Computed values

- AlCuNb (No. 107), (110) slab, 12.2 Å thick: HSE calculated bandgap 0.00 eV
- IrBaSbO6 (No. 149), (11-20) slab, 5.3 Å thick: HSE calculated bandgap 2.42 eV
- LiLa2SbO6 (P21/c), (010) surface, 8.6 Å film: HSE calculated bandgap 3.98 eV
- BiRu4Y3 (No. 12): r²SCAN calculated bandgap 0.00 eV
- MnV10 (No. 12), (001) slab, 14.6 Å thick: HSE calculated bandgap 0.00 eV
- CoPt, (10-10) film, about 9 Å thick, with Al for the outermost Pt: HSE03 calculated bandgap 0.00 eV
- Pd5Ir (No. 187), (11-20) slab, 4.1 Å thick: DFT-LDA calculated bandgap 0.00 eV
- MnCaF6 (No. 225), (001) slab, 12.1 Å thick: HSE calculated bandgap 4.91 eV